DFT results

| Crystal | Space group | Functional | Result |
|---|---|---|---|
| SrCaAg2 | P4/mmm | r2SCAN | Ca quadrupolar coupling magnitude 0.503 MHz; highest Ca NQR frequency 0.108 MHz; electric field gradient Vzz at Ag -2.88 ×10²¹ V/m²; η of the EFG at Ag 1 |
| KGdSiS4 | P21 | r²SCAN+rVV10 | Gd quadrupolar coupling magnitude 239 MHz; highest Gd NQR frequency 135 MHz; electric field gradient Vzz at Si -1.13 ×10²¹ V/m²; η of the EFG at Si 0.49 |